DFT results

* CaZn3In in I4mm: PBEsol theoretical density 5.805 g/cm³, average nearest-neighbor distance 2.668 angstrom, lattice constant a 4.185 angstrom, c-axis lattice parameter 11.47 angstrom, average Ca-site bond length (18 nearest neighbors) 3.485 angstrom
* BaCu3B2 in P6/mmm: r²SCAN theoretical density 7.207 g/cm³, average nearest-neighbor distance 2.305 angstrom, lattice constant a 5.659 angstrom, c-axis lattice parameter 2.904 angstrom, average Cu-site bond length (4 nearest neighbors) 2.186 angstrom